Computed values

HSE06 ΔSCF on r2SCAN+rVV10 geometries predicts that a C atom (in C2F3O2; bonded to 3 F and C) of the adsorbed product of the step OH* + CF3COOH → O2CCF3* + H2O on hydroxylated monoclinic ZrO2 (-111) facet with 4.5 μ-OH groups per nm² (adsorbate coverage of 0.75 per nm²) (remark: not checked against measurements; the product may have lower forms) has a ΔEB(C 1s) relative to C coordinated by 3 F and one C in CF3COOH gas of -1.77 eV.

ωB97X-D3(BJ) predicts that a reaction intermediate on the gas-phase addition pathway from MoOCl3 and BH3 to MoH(BH2O)Cl3 (doublet, with both the old and the new bonds) has a ΔS(298 K, 1 bar) relative to separated reactants of -155.5 J/(mol K), a length of the extra molybdenum-boron bond connecting the two reaction partners of 2.40 Å, a Mayer bond order of the extra molybdenum–boron bond connecting the two reactant fragments of 0.24, a net charge of the first reactant fragment from Hirshfeld population analysis of 0.15 e and a net spin population on the first reactant fragment of 0.99.

rev-vdW-DF2 predicts that adsorbed CH2CHC(O)CCHC on Mo(110) has a sum of net atomic Bader charges over the adsorbate of -2.64 e, a work function change upon adsorption at one adsorbate per 1.12 nm² of -0.33 eV and a top harmonic vibrational frequency of the adsorbed species of 3050 cm^-1.

HSE06 predicts that cubic Laves phase Au2Na (geometry optimized at the r²SCAN level) has an average Fermi velocity of 11.5 ×10⁵ m/s.

harmonic transition-state theory on rev-vdW-DF2 predicts that the reaction Ru(PhEt)(chd)* → Ru(cyclo[C(CHCH3)CHCHCHCHCH])(chd)* + H* on Ru(0001) precovered with 5.0 O per nm² (1.59 nm² cell, PhEt: ethylbenzene, chd: 1,3-cyclohexadiene) (remark: this method missed its lab check on clean surfaces' barriers; may be too fast, as any rise to the separated fragments isn't counted) has a 200 °C forward rate constant, log10(k/s⁻¹) of 9.5, a 300 °C forward rate constant, log10(k/s⁻¹) of 10.1 and a 400 °C forward rate constant, log10(k/s⁻¹) of 10.5.

ωB97M-V//ωB97X-D3(BJ) predicts that the gas-phase dissociation Pt(PF3)⁻ → Pt + PF3⁻ (remark: not checked against measurements; unsure, as CCSD(T) disagrees; includes a large, rough spin-orbit shift; a ground state's spin is unsure) has a reaction energy for dissociation at 0 K of 4.18 eV.

transition-state theory on HSE06-D3(BJ)//r2SCAN+rVV10 predicts that the reaction OH* + triazole → C2H2N3* + H2O (triazole = 1,2,4-triazole) on amorphous SiO2 surface with an OH density of 4.1 nm⁻² (surface cell area 1.45 nm², p = 10 Pa) (remark: r2SCAN+rVV10 missed its lab check on sticking probabilities; one patch of a glass that a learned potential made; the slab has a lower form) has a log10 of the net turnover frequency in s⁻¹ at 150 °C, neglecting competing reactions of -5.7, a log10 of the net turnover frequency in s⁻¹ at 250 °C, neglecting competing reactions of -4.3, a log10 of the net turnover frequency in s⁻¹ at 350 °C, neglecting competing reactions of -3.9 and a log10 of the net turnover frequency in s⁻¹ at 450 °C, neglecting competing reactions of -3.5.

RPBE on r2SCAN+rVV10 geometries gives one Pb atom on freestanding single-layer h-BN with an isolated N monovacancy (remark: the same calculation in r2SCAN+rVV10 missed its lab check) a binding energy at the global-minimum site with respect to the free atom, positive if bound of 1.48 eV, an energy at the top of the pass-through barrier, relative to the atom far from the sheet of 4.93 eV, an energy change from an adatom on the pristine sheet to the most stable site of -1.46 eV and a ΔETS for passing through the sheet (ref. adatom on pristine sheet) of 4.95 eV.

ωB97M-V/C-PCM//B3LYP-D4 with no outer waters and a literature proton hydration energy gives the proton-assisted ligand exchange of aqueous [Ge(OH)4] with Cl⁻ ([Ge(OH)4] + Cl⁻ + H⁺ ⇌ [GeCl(OH)3] + H2O) (remark: not checked against measurements, and ωB97M-V/SMD's mean absolute error on binding constants is 8.1 log units) a logarithmic equilibrium constant log K at 25 °C of -1.3.

optB88-vdW//r2SCAN+rVV10 gives the reaction O-H* + MoCl5 → O-MoCl4* + HCl at a full inhibitor layer of ethanol (bound by EtOH + OH* → C2H5O* + H2O; 5.4 per nm²) on amorphous Al2O3 with 7.2 OH per nm² (1.11 nm² cell) (remark: not checked against measurements; one patch of a glass that a learned potential made; the slab has a lower form) an overall reaction energy, separated reactants to separated products of -0.32 eV.

r2SCAN+rVV10 predicts that monoclinic HfO2, space group P21/c, doped with gadolinium (6.25% of cation sites) and containing 1.56% compensating oxygen vacancies (film constrained in plane to the (111) net of the polar phase, biaxially strained by +1%, own lowest-energy orientation, alloy modeled by one Hf30Gd2O63 SQS) (remark: the monoclinic phase is strongly distorted) has a mean Born dynamical charge of Gd of 3.97 e, a mean Born dynamical charge of Hf of 5.18 e and a mean Born dynamical charge of O of -2.59 e.

RPA@PBEsol//r2SCAN+rVV10 predicts that SiH4 adsorption on Si(100)-2×1 with a single H on each atom of every dimer (intact molecule, surface coverage 0.85 nm^-2) (remark: not checked against measurements) has an adsorption energy, negative when adsorption is favourable of -0.15 eV.

transition-state theory on HSE06-D3(BJ)//r2SCAN+rVV10 predicts that butanethiol adsorbed on hydroxylated hexagonal La2O3(0001), with 10.0 OH per nm² (1.20 nm² cell, gas at 10 Pa) (remark: not checked against measurements; includes a rearrangement of the surface; the slab has a lower form; the surface has many forms, and lower ones may exist) has a log10 θeq of the intact molecule at 250 °C, neglecting reactions of -4.5.

r2SCAN + transition-state theory predicts that amorphous indium zinc oxide (In:Zn = 1:1 in atomic ratio) with interstitial hydrogen (average over samples) (remark: a learned potential made the glass; the activation energy is too high, to judge by measurements) has a defect diffusivity at 100 °C in charge state +1, as log10(D in cm²/s) of -17.3, a defect diffusivity at 200 °C in charge state +1, as log10(D in cm²/s) of -14.0, a defect diffusivity at 300 °C in charge state +1, as log10(D in cm²/s) of -11.9 and a defect diffusivity at 400 °C in charge state +1, as log10(D in cm²/s) of -10.4.

DD-r2SCAN gives a titanium atom occupying a hafnium lattice site (TiHf) in o-HfO2 in Pca21, no. 29 (lowest-energy configuration for each charge state) (remark: the supercell may bias an open shell's anisotropy; not checked against measurements) a change in formation energy per unit tensile biaxial strain in the (001) plane for charge state -2 with the Fermi level at the valence band maximum of -65 meV/% and a ∂E_form/∂ε for [100] uniaxial loading with free lateral relaxation, tensile strain positive, charge -2, Fermi energy at the VBM of 27 meV/%.

r2SCAN+rVV10 gives a surface Si atom (bonded to Si and 4 Ti, and to Ta of the adsorbate; 0.1 Å below the adsorbate-free surface's top heavy atom; one of 2 alike) beside intact adsorbed TaCl5 on clean C54-TiSi2(001) (adsorbate coverage of 0.64 per nm²) (remark: the thin slab distorts; the surface is metastable, as it has a lower form; at best metastable, as a reacted form is lower) a bond distance R(Si–Si) of 2.45 Å, a Si-Ti bond length (min) of 2.54 Å, a maximum bond distance r_max(Si–Ti) of 2.78 Å and a Si–Ta bond length to the adsorbate of 2.55 Å.